* ZrTiGe2Si2 (C2, #5), (100) surface plane, 4.4 Å film: GGA-PBE near-Fermi-level density of states (DOS, window half-width ≈ 0.2 eV) 0.590 states/eV per atom
* TaCu (R-3m, #166), (11-20) surface plane, 7.0 Å film: WC near-Fermi-level density of states (DOS, window half-width ≈ 0.2 eV) 0.802 states/eV per atom
* MnP-type PdSn, (100) surface plane, 9.1 Å film: rev-vdW-DF2 near-Fermi-level density of states (DOS, window half-width ≈ 0.2 eV) 0.396 states/eV per atom
* NiCu3 (Pmmm), (110) surface, 4.1 Å film: GGA-PBE (remark: doubtful) near-Fermi-level density of states (DOS, window half-width ≈ 0.2 eV) 0.661 states/eV per atom
* CoNiB2 (Pmc21, #26), (010) surface plane, 11.7 Å film: DFT-LDA near-Fermi-level density of states (DOS, window half-width ≈ 0.2 eV) 0.544 states/eV per atom
* Au2Ag (P-3m1, #164), (0001) surface plane, 21.1 Å film: r²SCAN near-Fermi-level density of states (DOS, window half-width ≈ 0.2 eV) 0.272 states/eV per atom
* D019 Fe3Ge (P63/mmc, #194), (0001) surface plane, 6.2 Å film: GGA-PBEsol near-Fermi-level density of states (DOS, window half-width ≈ 0.2 eV) 0.855 states/eV per atom, spin polarization ratio near the Fermi energy -17.06 %, largest atomic spin magnetic moment 2.275 μ_B
* WC (P63/mmc), (10-10) surface, 12.6 Å film: GGA-PBEsol near-Fermi-level density of states (DOS, window half-width ≈ 0.2 eV) 0.323 states/eV per atom
* HfMoN2 (P-6m2, #187): BLYP near-Fermi-level density of states (DOS, window half-width ≈ 0.2 eV) 0.631 states/eV per atom, average band velocity magnitude at EF 2.801 10⁵ m/s
* PdNiGe2, (100) film, about 9 Å thick (on the ordered crystal's own axes), with Ir for the outermost Ni: GGA-PBE near-Fermi-level density of states (DOS, window half-width ≈ 0.2 eV) 0.534 states/eV per atom
* NiH, (001) film, about 9 Å thick, with Li for the outermost Ni: DFT-LDA near-Fermi-level density of states (DOS, window half-width ≈ 0.2 eV) 0.309 states/eV per atom
* LaSi (Cmcm), (100) surface, 6.9 Å film: r²SCAN near-Fermi-level density of states (DOS, window half-width ≈ 0.2 eV) 0.722 states/eV per atom
* Sr2CuO2I2 (I4/mmm), sheet, 1 layer: PBE+D3 (remark: doubtful) near-Fermi-level density of states (DOS, window half-width ≈ 0.2 eV) 0.141 states/eV per atom
* TiSnSe4 (P2/m, #10), nanosheet, 2 layers: r²SCAN near-Fermi-level density of states (DOS, window half-width ≈ 0.2 eV) 0.192 states/eV per atom
* Ni2Cu3, (001) thin film, about 12 Å thick ({110} on the underlying cubic axes), with Au for the outermost Cu: GGA-PBE (remark: doubtful) near-Fermi-level density of states (DOS, window half-width ≈ 0.2 eV) 0.861 states/eV per atom
* CuPt-ordered Ga2AsSb (R3m, #160): DFT-LDA (remark: doubtful) near-Fermi-level density of states (DOS, window half-width ≈ 0.2 eV) 0.030 states/eV per atom
* WC-type NbN (P-6m2, #187), (11-20) surface plane, 8.8 Å film: WC near-Fermi-level density of states (DOS, window half-width ≈ 0.2 eV) 0.547 states/eV per atom
* RuCo2 (C2/m, #12), (100) surface plane, 9.0 Å film: DFT-LDA near-Fermi-level density of states (DOS, window half-width ≈ 0.2 eV) 1.320 states/eV per atom, spin polarization ratio near the Fermi energy -13.90 %, largest atomic spin magnetic moment 1.743 μ_B
* B1 ScSb, (001) surface plane, 5.9 Å film: GGA-PBEsol (remark: doubtful) near-Fermi-level density of states (DOS, window half-width ≈ 0.2 eV) 0.155 states/eV per atom
* LiRuGa2, (110) thin film, about 11 Å thick, with Si for the outermost Ga: DFT-LDA near-Fermi-level density of states (DOS, window half-width ≈ 0.2 eV) 0.438 states/eV per atom
* NbTi (Cmmm, #65), (100) surface plane, 9.7 Å film: GGA-PBE near-Fermi-level density of states (DOS, window half-width ≈ 0.2 eV) 1.430 states/eV per atom
* GeSi5C2 (R3m, #160), (11-20) surface plane, 4.9 Å film: GGA-PBEsol near-Fermi-level density of states (DOS, window half-width ≈ 0.2 eV) 0.279 states/eV per atom
* HfTiN2 (P4/mmm, #123), (110) surface plane, 8.7 Å film: DFT-LDA near-Fermi-level density of states (DOS, window half-width ≈ 0.2 eV) 0.450 states/eV per atom
* Al2Cu (P-3m1, #164), (10-10) surface plane, 14.7 Å film: r²SCAN (remark: doubtful) near-Fermi-level density of states (DOS, window half-width ≈ 0.2 eV) 0.350 states/eV per atom